titanium trialuminide (space group I4/mmm, #139), bound Ar–vacancy pair, with the vacancy on the Ti site,, Ar in 12-fold Al coordination | r²SCAN (remark: not checked against measurements; the lowest interstitial has a host atom off its site, which may take a high barrier to reach; in the undisturbed crystal it would dissolve less, bind to vacancies much more strongly and perhaps move faster) | binding energy Eb between the vacancy and the Ar interstitial (zero-point vibrations omitted, positive if binding is favourable) 3.38 eV | vacancy trapping energy of interstitial argon with zero-point correction (positive when trapping is favorable) 3.37 eV